First-principles data

- Mo-for-Al substitution at the Σ5 (310)[001] symmetric tilt grain boundary in NiAl of CsCl type, one solute atom per 0.78 nm²: RPBE (remark: not checked against measurements) segregation energy from a substitutional site in bulk NiAl (negative if bound) (most stable site) -0.36 eV